Calculated properties

crystal; space group; theory; remark; ΔH_mix relative to K2TaNbO6 (R3m) and Na2TaNbO6 (R3m) [meV atom⁻¹]
ordered K0.5Na0.5Ta0.5Nb0.5O3; R3m, #160; DFT-PBEsol; doubtful: the cell and its end members may not have kept one structure; 2.184